DFT results

With r²SCAN-D4//ωB97X-D3(BJ), we obtain for gas-phase N₂H₄ activation by RhCl₃ through oxidative addition to yield Rh(NH₂)₂Cl₃ (remark: the same calculation in ωB97M-V missed its lab check on activation energies; a ground state's spin is unsure; spin-contaminated) a singlet TS enthalpy at 298 K with respect to the isolated reactants (step 2 of 2) of -61.7 kJ mol⁻¹.